When Ir (fcc) sigma-9 (114)[1$\bar{1}$0] symmetric tilt boundary containing Co (segregation site: most open Ir, boundary area per solute atom = 1.25 nm²) is calculated with DFT (r2SCAN) (remark: this method missed its lab check), the segregation energy from a substitutional site in bulk Ir (negative if bound) is -0.06 eV.

When zirconium at the coincidence-lattice interface of iridium (111) with the oxygen-terminated (0001) face of α-quartz SiO$_{2}$ (most open Ir site substituted (one solute per 0.83 nm²), 13:4 commensurate cells, misorientation 13.9°, SiO$_{2}$ strains -0.4% and -0.4%) is calculated with DFT (r2SCAN) (remark: not checked against measurements; an idealized interface, with no sites tried inside the SiO2; the partner has distorted; may depend strongly on the coverage; the solute relaxes over 1 Å off that site), the segregation energy from a substitutional site in bulk Ir (negative if bound) is -2.55 eV.